First-principles data

Within PBEsol+D3, ordered Cs0.5K0.5Br0.5I0.5 in R3m (remark: without LO-TO splitting) is found to have a highest optical phonon frequency at Γ of 128 cm-1.

Within GW (G₀W₀@r²SCAN), Ti4Ni4In2BiSb in I-4 (-1.5% biaxial strain in the (001) plane) is found to have a calculated electronic band gap of 0.73 eV.